crystal & case & functional & remark & vertical 0→-1 transition level above the VBM of monoclinic HfO$_2$ [eV] & ionic relaxation energy in charge state -1 after a vertical transition from charge state 0 [eV] & vertical -1→0 transition level above the VBM of monoclinic HfO$_2$ [eV] & ionic relaxation energy in charge state 0 after a vertical transition from charge state -1 [eV] & ΔQ (0/-1) [amu^½ Å] \\
\hline
vacant O site near the interface of (001)-oriented monoclinic HfO$_2$ on amorphous SiO$_2$ & d = 3.5 Å from interface 2 into the monoclinic HfO$_2$ layer, site with 3 Hf nearest neighbours & HSE06 hybrid DFT & one site in one model; this method missed its lab check; includes rebonding & 6.03 & 0.66 & 4.39 & 0.98 & 5.4 \\